Computed values

Calculations on CdCrSe2 (R3m) with DFT-LDA yield an average volume per atom of 25.0 Å³ per atom. With PBE+D3(BJ), we obtain for SnSiO₄ (Pmmm, No. 47) an average volume per atom of 10.3 Å³ per atom.